Calculated properties

compound	symmetry	system	functional	remark	result
beta-Ga2O3	C2/m, #12	Ni_Ga, Ga site with 6 O ligands, mean bond length 2.00 Å, net spin moment 0 μB when the charge is +1 and 1 μB when it is 0	r2SCAN	such energies were too low in their lab check	vertical PL energy, conduction band electron captured by the defect at q = +1 1.35 eV
α-cristobalite SiO2(101) with 4.9 Si-H per nm²	-	etch step (*O)3SiH + HCl(g) → (*O)2SiHCl + *OH (HCl breaking the Si-O back bond), 1.63 nm² surface cell	RPBE//r2SCAN+rVV10	not checked against measurements	pre-reaction adsorption energy (negative = favorable) 0.07 eV; relative energy of the product (separated reactants = 0) 1.14 eV; reaction energy E_rxn of product formation at the best site located, referenced to infinitely separated reactants 0.49 eV
*CCHCHO → *CHCHC + *O over Ir(111)	-	-	harmonic transition-state theory on RPBE//rev-vdW-DF2	-	log10(k1/s⁻¹), forward step, T = 200 °C -4.5; log10(k1/s⁻¹), forward step, T = 300 °C -1.5; log10(k1/s⁻¹), forward step, T = 400 °C 0.7; lg(k_rev/s⁻¹) at 300 °C, site-normalised, unit coverages 2.3
aluminum substituted for nitrogen in a stack of orthorhombic Hf0.5Zr0.5O2 sandwiched between TiN(111) electrodes with 5.6 extra oxygen atoms per square nanometer	-	at interface 1, in the electrode monolayer next to the oxide, with 6 Ti–defect bonds, 6.3×10¹³ cm⁻²	HSE06	one site in one model; the defect moves or rebonds away from this site; run without spin	Q_Bader(Al) 1.61 e
amorphous InGaZnO_x (In/Ga/Zn molar ratio 1/1/4)	-	O atom (neighbours Zn at 1.96 Å (which has 4 O), Zn at 1.97 Å (4 O), Zn at 2.01 Å (4 O), In at 2.22 Å (6 O)), quenched structure 1, no defects, broadening of 1 eV, energy axis shifted so the ZnO peak matches experiment	LAK with a full core hole on r2SCAN geometries	not checked against measurements; a learned potential made the glass	σ_peak (O K-edge absorption, 1st of 4 peaks) 0.76 Mb; oxygen K-edge photoabsorption cross section at peak 2 of 4 0.88 Mb; σ_peak (O K-edge XAS, peak 3 of 4) 0.78 Mb; O K-edge absorption cross section at the 4th of 4 peaks 0.43 Mb
gas-phase reaction GaCl2(NEtMe) → GaCl2(NHMe) + C2H4	-	-	r2SCAN-D4//PBE0-D3(BJ)	not checked against measurements	reaction enthalpy change, ΔH_rxn (298 K) 85.0 kJ/mol
AlN	P63mc, #186	primary knock-on nitrogen atom, WZ, 4 bonds to Al, 192-atom cell, 0 K, knock-on ≈3° off [11-20], 38° from head-on with a bonded atom, impact parameter b = 0.2 Å to N 3.1 Å ahead	r2SCAN molecular dynamics	not checked against measurements; from the kinematics of one head-on collision with a free atom	E_min of H ions to transfer Ed (any surviving defect) 78.6 eV; E_min of He ions to transfer Ed (any surviving defect) 28.5 eV; E_min of B ions to transfer Ed (any surviving defect) 20.0 eV; E_min of F ions to transfer Ed (any surviving defect) 20.2 eV; E_min of Ar ions to transfer Ed (any surviving defect) 25.6 eV; E_min of As ions to transfer Ed (any surviving defect) 37.1 eV
amorphous InGaZnO4	-	O atom (bonded to 2 In, 1 Ga and 1 Zn; 3.09 Å from the defect) at an O vacancy holding one H (charge +1; as H on metal; the missing O was bonded to 1 In, 1 Ga and 1 Zn; nearest metals Ga at 2.0 Å, Zn at 2.0 Å, In at 2.5 Å, Zn at 3.2 Å and In at 3.4 Å)	HSE06 on r2SCAN geometries	such values missed their lab check; a learned potential made the glass	¹⁷O C_Q -2.64 MHz
substitutional N at the Rh site 4.3 Å below the Al/Rh-terminated RhAl(110) surface	-	optimized geometry has N off its nominal site	BEEF-vdW on rescaled rev-vdW-DF2 geometries	the same calculation in rev-vdW-DF2 missed its lab check on pure metals	E_subst for N replacing Rh, with μ(N) = E(NH3, gas) − (3/2)E(H2, gas) and μ(Rh) = E(solid Rh) per atom 4.22 eV
amorphous InGaZnO_x (In/Ga/Zn molar ratio 10/1/1)	-	O atom (bonded to 3 In and 1 Ga; 2.47 Å from the defect) at interstitial H (charge +1; as a hydroxyl; nearest metals In at 2.5 Å, In at 2.6 Å, In at 2.7 Å, In at 2.9 Å and In at 3.1 Å)	r2SCAN	such values missed their lab check; a learned potential made the glass; includes a lasting rearrangement of the glass	¹⁷O C_Q 2.69 MHz; ηQ 0.64
interstitial H at the coincidence interface of B20 CoSi(001) with two sheets of graphene	-	one solute atom per 0.77 nm², matched at 4:15 surface cells, rotated by 15°, graphene strained by 0.8% and -3%	RPBE+D4	the same calculation in r2SCAN missed its lab check; an idealized interface, with no sites tried inside the graphene; the interface was relaxed in a higher electronic state; the host has moments that may be an artifact	free-surface minus interface segregation energy per solute atom (Rice-Wang, negative = embrittling), with the solute on the CoSi fracture surface -0.26 eV
Si vacancy near the interface of coherently strained Si0.75Ge0.25 on a Si(001) substrate	-	2.0 Å deep on the Si side of interface 1, 4 Si bonds at the site	r2SCAN	one site in one model; a nearby site is lower; a lower state of another sort isn't counted; the same calculation in HSE06 missed its lab check	defect effective U parameter centered on charge state +1 0.08 eV; defect effective U parameter centered on charge state 0 0.46 eV; defect effective U parameter centered on charge state -1 0.13 eV
gas-phase reaction Si(OEt)4 + H2O → Si(OH)(OEt)3 + EtOH	-	-	r2SCAN-D4//PBE0-D3(BJ)	not checked against measurements	reaction enthalpy change, ΔH_rxn (298 K) 4.6 kJ/mol
free-standing Hf0.5Zr0.5O2 slab (parent phase: tetragonal P42/nmc, orientation: (110), cation layers: 6)	-	top and bottom each with 2 extra O as peroxide per 26 Å² cell, alternating atomic layers of Hf and Zr, (hkl) in the 3.6 × 3.6 × 5.2 Å setting	r2SCAN+rVV10	not checked against measurements; it may have no barrier to the lower form; only metastable	γ_surf (mean of both faces, relative to the crystal and free O2 at 0 K) 2.28 J/m2; E − E_ref (ref.: bulk monoclinic P21/c with isolated O2 at 0 K) 716.8 meV per cation; chemisorption energy per O from O2 as a peroxo species on the bare film (negative when favoured) 0.071 eV; energy relative to the most stable structure found for this film 72 meV per cation; absolute vacuum-level difference between the two surfaces 0.01 eV; ΔIP vs. bare film (bulk VBM reference, mean of both surfaces) 1.42 eV
tetragonal (P42/nmc) Hf0.5Zr0.5O2 with Al on 6.25% of the cation sites and compensating vacancies on 1.56% of the O sites	-	clamped to the polar phase's (111) plane at +3% biaxial strain, in its own lowest orientation, one quasi-random Hf15Zr15Al2O63 cell	r2SCAN	the same calculation in r2SCAN+rVV10 missed its lab check; the tetragonal cell is distorted, and is tetragonal only on average	mean static relative permittivity at constant strain 36.9; static κ normal to the film at fixed strain, fourfold axis about 55° off the film normal 29.9; smallest principal static relative permittivity, strain-clamped 18.9; ε2^S (static, ε1^S ≤ ε2^S ≤ ε3^S, principal values) 35.6; maximum principal value of the clamped static dielectric tensor (constant strain) 56.1
gas-phase dissociative electron attachment e⁻ + NEt3 → CH3CHN(CH2CH3)2 + H⁻	-	parent molecule: triethylamine	CCSD(T)//ωB97X-D3(BJ)	not checked against measurements	0 K thermochemical threshold energy 3.11 eV
MoSi2	I4/mmm, #139	vacancy-assisted copper migration, on the Si sublattice, in a pair with one Si vacancy	optB86b-vdW on r2SCAN geometries	not checked against measurements; a lower, disordered structure isn't counted; activation energies built on it missed their lab check	Em in the (001) plane 0.32 eV; upper bound on the migration barrier for three-dimensional diffusion 1.63 eV; highest transition-state energy among the impurity hops, referenced to the ground-state impurity–vacancy complex 0.32 eV
InN	-	P_N	DD-RSH-CAM	this charge state isn't settled	closest phosphorus–indium distance, charge state +1 2.44 angstrom; off-center distance of the P dopant, charge state +1 0.07 angstrom
the gas-phase dissociation AsF2Br⁺ → AsF2⁺ + Br	-	-	ωB97M-V//ωB97X-D3(BJ)	not checked against measurements	fragmentation energy at 0 K 0.74 eV
clean (110) surface of molybdenum	-	reaction MoO2Cl2 → MoOCl2* + O* at a full inhibitor layer of acetic acid (bound by AcOH → C2H3O* + O* + ½ H2; 3.9 per nm²), 1.54 nm² supercell	rev-vdW-DF2//r2SCAN+rVV10	not checked against measurements; its electronic state is in doubt	transition-state energy relative to the separated reactants -1.59 eV; activation barrier relative to the adsorbed state 0.11 eV; shift of the transition-state energy by the inhibitor, inhibited less uninhibited surface, each at its best site 3.05 eV
4H-SiC	-	As_Si, 4H polytype, quasicubic silicon site, +1 charge state, defect density 1 × 10²⁰ cm⁻³, without phonon-electron scattering, orientational average	HSE06 (partly with r2SCAN force constants) + T-matrix and Boltzmann transport	the same calculation in r2SCAN missed its lab check on dopants that give free carriers; the defect's scattering is probably a little low	κL (300 K, defect IFC perturbation only) 458 W/m-K
sapphire (Al2O3)	-	S_O, M_tot = 1 μ_B at q = +5, M_tot = 0 μ_B at q = +4	r2SCAN	it has rearranged away from the named sites; an unsure charge correction; such values missed their lab check	PL FWHM (0 K, electron capture, initial charge +5) 0.62 eV
amorphous InGaZnO_x (In/Ga/Zn molar ratio 4/2/3)	-	Zn atom (neighbours O at 1.89, 1.92, 2.03 and 2.13 Å; H at 1.80 Å; nearest metal Zn at 2.94 Å; 1.8 Å from the defect) at interstitial H (charge 0; as H on metal; nearest metals Zn at 1.8 Å, In at 2.0 Å, Zn at 3.1 Å, In at 3.1 Å and Zn at 3.1 Å)	r2SCAN	a learned potential made the glass; the structure isn't a minimum in HSE06; this form is never the stable one in HSE06	spin-up minus spin-down s-electron count in the atomic PAW sphere -0.012 electrons; α minus β p-electron population in the atom's PAW sphere -0.010 electrons; d-projected spin population within the atomic PAW sphere 0.095 electrons
the aqueous conversion of [In(C2O4)2(H2O)2]⁻ (octahedral, singlet, ligand bound by 4 carboxyl O) to [In(C2O4)2(H2O)3]⁻ (pentagonal bipyramidal, singlet, ligand bound by 4 carboxyl O)	-	balanced by liquid water; ligand, in any protonation state: oxalate	ωB97M-V/SMD//B3LYP-D4 with 12 explicit outer waters and a learned potential's vibrations	not checked against measurements; unsure by about 10 kJ/mol	standard Gibbs energy difference (products − reactants) at 25 °C 1.0 kJ/mol